Calculated properties

Formula, Space group, Case, Theory, Remark, Formation enthalpy [eV]
η2-AlCu, -, "neutral vacancy on the Cu sublattice (site 2 of 3), 30-atom simulation cell, Al-rich chemical potentials", revTPSS, doubtful: it includes the strain energy of another functional's geometry, 0.62
InGa5AlAs7, R3m, "neutral vacancy on the Ga sublattice (site 2 of 5), 42-atom simulation cell, with respect to the elemental phases", GAM, doubtful: it includes the strain energy of another functional's geometry, 2.78